Simulation summary

Compound & Space group & System & Functional & Result \\
\hline
strontium nitride & C2/m & -3% uniaxial strain along [100] & r²SCAN & longest center-to-vertex distance in the N coordination polyhedron 3.017 angstrom; ⟨ε$_⊥$⟩ 1.283 % \\
C$_{10}$H$_6$Cl$_2$N$_2$S$_2$ & P$\bar{1}$ & at 4 GPa & r2SCAN+D3(BJ) & longest center-to-vertex distance in the N coordination polyhedron 1.371 angstrom; volume change -15.76 % \\
C$_6$N$_{12}$O$_{16}$ & P2$_1$/c & at 3 GPa & HSE06+D3 & longest center-to-vertex distance in the N coordination polyhedron 1.398 angstrom; volume change -12.89 % \\
CBrN & Pmmn & - & HSE06+D3 & longest center-to-vertex distance in the N coordination polyhedron 1.157 angstrom \\
InB$_3$N$_2$P$_2$ & Pmm2 & - & r2SCAN+rVV10 & longest center-to-vertex distance in the N coordination polyhedron 1.682 angstrom \\
Zr$_2$Hf$_3$N$_4$ & C2/m & +1.2% biaxial strain in the (001) plane & r²SCAN & longest center-to-vertex distance in the N coordination polyhedron 2.364 angstrom; lattice strain Δd/d$_0$ of the (001) planes -0.909 % \\
W$_3$Ta$_2$C$_2$N$_3$ & Amm2 & -3% biaxial strain in the (010) plane & r²SCAN & longest center-to-vertex distance in the N coordination polyhedron 2.193 angstrom; lattice strain Δd/d$_0$ of the (010) planes 1.786 % \\
C$_{10}$H$_8$I$_2$N$_2$Pt & C2/c & at 4 GPa & r2SCAN+D3(BJ) & longest center-to-vertex distance in the N coordination polyhedron 1.357 angstrom; volume change -15.99 % \\
C7H7NO3S & P-1 & at 4 GPa & r2SCAN+D3(BJ) & longest center-to-vertex distance in the N coordination polyhedron 1.231 angstrom; volume change -15.01 % \\
C4H10N4O2 & P-1 & at 2 GPa & HSE06+D3 & longest center-to-vertex distance in the N coordination polyhedron 1.021 angstrom; volume change -9.702 % \\
NbW2CN2 & Amm2 & -3% uniaxial strain along [100] & r²SCAN & longest center-to-vertex distance in the N coordination polyhedron 2.217 angstrom; ⟨ε$_⊥$⟩ 0.706 % \\
In3Ga3N3PAs2 & P1 & at 1.5 GPa & r²SCAN & longest center-to-vertex distance in the N coordination polyhedron 2.382 angstrom; volume change -1.613 % \\
C$_{10}$H$_7$F$_2$N$_3$O & P$\bar{1}$ & at 0.5 GPa & HSE06+D3 & longest center-to-vertex distance in the N coordination polyhedron 1.434 angstrom; volume change -3.311 % \\
Zn$_2$Ba$_4$PNAs$_2$ & Pm & -1% biaxial strain in the (001) plane & r²SCAN & longest center-to-vertex distance in the N coordination polyhedron 1.917 angstrom; lattice strain Δd/d$_0$ of the (001) planes 0.902 % \\
Mg$_2$PN$_3$ & Cmc2$_1$ & +2.4% biaxial strain in the (100) plane & HSE06 & longest center-to-vertex distance in the N coordination polyhedron 1.706 angstrom; lattice strain Δd/d$_0$ of the (100) planes -1.458 % \\
C$_6$H$_{18}$N$_8$O$_6$S$_2$ & P$\bar{1}$ & - & HSE06+D3 & longest center-to-vertex distance in the N coordination polyhedron 1.026 angstrom \\